First-principles data

Q: What does PBEsol give for WRu2Zn in Fm-3m (at 2.5 GPa)?
A: The frequency of the lowest Γ-point optical mode (negative values denote imaginary frequencies) is 141.5 1/cm.